Simulation summary

- orthorhombic ZnCdGeO4 [Pmc2_1, orthorhombic], at 4 GPa: DFT-PBE volume 11 Å³/atom
- tetragonal Ag2BaPAs [I4mm, tetragonal]: SevenNet-0 (machine-learned potential) formation energy -0.5 eV/atom
- Mg6GaSb [P-6m2]: PET-OMAD-S (machine-learned potential) volume 21 Å³/atom
- PbCdS2 [P3m1], at 2 GPa: WC calculated smallest direct gap 1.761 eV